Calculated properties

monoclinic HfO2, hafnium-site yttrium complexed with oxygen-site nitrogen (Y_Hf–N_O), charge +3, spin 1/2, on the O site with 3 Hf at a mean 2.08 Å, about C1 symmetry, nucleus: Y with 6 O at 2.11 to 2.30 Å and 1 N at 2.95 Å, part of the defect, 2.95 Å from the atom with the most spin / DD-PBE0 on HSE06 geometries / spin density integrated over the atom's Voronoi cell -0.001 electrons